Computed values

a CuInP2S6-type monolayer of CuGaP2Se6 in its polar form (the polar form is taken with its dipole pointing up, in an applied vertical field D/ε0, positive upward, atoms held fixed, steps are vacuum above minus below, without the applied field's own drop) was studied in DFT (LDA) (remark: not checked against measurements), where its electrostatic potential difference at 2 V/nm (above minus below, excluding the applied field's own drop) equals 1430.7 mV.